Computed values

r2SCAN meta-GGA predicts that Mg4Ti2C (P-3m1) (no spin) has a volume of 18.2 Å3/atom. r2SCAN meta-GGA gives the (100) facet of MnCoAl2 (I4/mmm) a work function of 4.78 eV.